Simulation summary

RPBE//rev-vdW-DF2 gives HCOOH* → HCOO* + H* on Ru(0001) precovered with 2.9 tmm nm⁻² (1.02 nm² cell, tmm: trimethylenemethane) (remark: the barrier may be too high, as the path starts above the reactants' lowest state) a reverse reaction barrier with respect to separately adsorbed products of 1.17 eV and a transition-state energy relative to that on the clean surface, both referenced to the gas phase of 1.05 eV. G0W0@ωB97X-D3(BJ)//ωB97X-D3(BJ) predicts that gaseous IrF3(NH2) (name: amidotrifluoroiridium) (remark: not checked against measurements) has a binding energy of occupied level 19, counted from the highest, with levels of like energy grouped of 17.3 eV, a binding energy of occupied level 20, counted from the highest, with levels of like energy grouped of 17.8 eV, a binding energy of occupied level 21, counted from the highest, with levels of like energy grouped of 18.0 eV, a binding energy of occupied level 22, counted from the highest, with levels of like energy grouped of 18.5 eV, a binding energy of occupied level 23, counted from the highest, with levels of like energy grouped of 18.7 eV and a binding energy of occupied level 24, counted from the highest, with levels of like energy grouped of 19.2 eV. r2SCAN+rVV10 + harmonic transition-state theory on rescaled r2SCAN geometries and vibrations predicts that P diffusing interstitially in titanium trialuminide (TiAl<sub>3</sub>) in I4/mmm, No. 139 (migration through the Al site with P kicking out its occupant, in the [001] direction of maximum diffusivity, PH<sub>3</sub>/H<sub>2</sub> atmosphere at 1 bar per gas, extrapolated from infinite dilution without compound formation) (remark: not checked against measurements) has a log10 permeability in atoms/(m·s) at 100 °C of -12.5, a log10 permeability in atoms/(m·s) at 400 °C of 3.7 and a log10 permeability in atoms/(m·s) at 800 °C of 11.3. DD-PBE0 on HSE06 geometries predicts that the Ga<sub>As</sub>–C<sub>As</sub> center in zinc-blende gallium arsenide in F-43m, No. 216 (charge 0, spin 1/2, about Cs symmetry, nucleus: Ga with 3 Ga at 2.38 to 2.52 Å, part of the defect and with the most spin) (remark: probably depends on the cell's size) has a Voronoi spin population of the atom of 0.213 electrons. rev-vdW-DF2 gives the reaction SiH4* → SiH3* + H* on Si-terminated Mo3Si(110) precovered with 3.7 PF3 per nm² (1.35 nm² cell) (remark: this method missed its lab check on clean surfaces' barriers; the layer rearranges into a higher form than its reference, and a lower one may exist) an E<sub>a</sub> from the adsorbed reactant of 0.20 eV, a reverse reaction barrier with respect to separately adsorbed products of 0.04 eV, a transition-state energy referenced to the vapour-phase reactant of -0.82 eV and a transition-state energy relative to that on the clean surface, both referenced to the gas phase of 0.38 eV. HSE06 on r2SCAN geometries gives an O atom (bonded to 3 Ga at 1.88 to 1.93 Å) in indium gallium oxide (amorphous, 1 In per 2 Ga) (pristine, quenched model 7) (remark: such values missed their lab check; a learned potential made the glass) a ¹⁷O C_Q of 6.56 MHz. HSE06 ΔSCF on r2SCAN geometries gives an O atom (neighbours Ga at 1.85 Å (which has 4 O), Zn at 1.88 Å (4 O), Ga at 1.92 Å (4 O)) in amorphous InGaZnO_x (In/Ga/Zn molar ratio 1/3/2) (pristine, quenched model 8) (remark: not checked against measurements; a learned potential made the glass) an O 1s core-level binding energy shift relative to the O average in the defect-free film of 0.35 eV. ωB97M-V/SMD//B3LYP-D4 gives the first transition state in the aqueous cleavage of the Si-O bond of Si(CH=CH2)(CH3)2-OSiH3 (a cluster model of a silylated oxide or low-k film) by HF (3 further explicit waters, etchant at 1 mol/L, associative path; at this point: Si-F forms and 2 H transfers) a Wiberg bond index of the Si–O bond to the leaving group of 0.51, a charge of the central Si in Knizia's intrinsic atomic orbital scheme of 1.51 e, an IAO atomic charge on the departing O atom of -1.02 e and a Wiberg bond order of the Si–F bond being formed of 0.27. RPBE on rescaled r2SCAN geometries predicts that an additional F atom in a-TaC (in one cell, at the highest saddle of the easiest endless path, with nearby atoms Ta 2.13, Ta 2.16, C 2.27, Ta 2.27, C 2.32, Ta 2.34, Ta 2.67 Å away, without zero-point energy) (remark: not checked against measurements; a site's energy may be too low, if the glass itself settled; a most stable site has a host atom moved to another place, and a lower one may have been missed; for H in metallic glasses such barriers are mostly above the measured ones; a learned potential made the glass) has a diffusion barrier of 2.82 eV. DFT-LDA predicts that the 8-formula-unit SrTiO<sub>3</sub> perovskite supercell with 1 Na substituted for Sr and 1 Nb for Ti (one SQS supercell, lattice and ions fully relaxed) (remark: not checked against measurements) has a ΔE vs. 0.875 SrTiO<sub>3</sub> (perovskite) + 0.125 NaNbO<sub>3</sub> (perovskite) of 32.0 meV per formula unit. HSE06 hybrid DFT predicts that the Cu<sub>Zn</sub> defect in wurtzite zinc oxide in P6<sub>3</sub>mc, No. 186 (total spin moment of 2 μB in the +1 charge state and 1 μB in the 0 charge state) (remark: the carrier changes its orbital on the way; such barriers missed their lab check, and real ones can be far lower) has a classical thermal barrier for hole capture from the 1D configuration-coordinate model, starting charge state 0 of 0.09 eV. PBEsol on HSE06 geometries gives Li on Al's site next to Zn on Al's site in wurtzite AlN in P63mc (charge -1, spin 1, about Cs symmetry, nucleus: Al with 4 N at 1.87 to 1.91 Å, 1.91 Å from the atom with the most spin) (remark: the isotropic part lacks core polarization) an a<sub>iso</sub>(²⁷Al) of -9.10 MHz and a ²⁷Al dipolar hyperfine coupling b (A<sub>∥</sub> = a<sub>iso</sub> + 2b) of 0.46 MHz.